Computed values

Ca₄TeSe₃ (R3m, rhombohedral) was studied in r2SCAN+rVV10, where its lattice thermal conductivity along a at 300 K by the Boltzmann equation in r2SCAN equals 2.85 W/(m K), its lattice thermal conductivity along b at 300 K by the Boltzmann equation in r2SCAN equals 2.85 W/(m K), its lattice thermal conductivity along c at 300 K by the Boltzmann equation in r2SCAN equals 1.23 W/(m K), its free path beyond which half of the heat is carried at 300 K by the Boltzmann equation in r2SCAN equals 10.9 nm, its mean lattice thermal conductivity with one isotope of each element at 300 K by the Boltzmann equation in r2SCAN equals 2.34 W/(m K) and its share of the heat-carrying phonons' scattering that is by four-phonon collisions at 300 K by the Boltzmann equation in r2SCAN equals 12.4 %.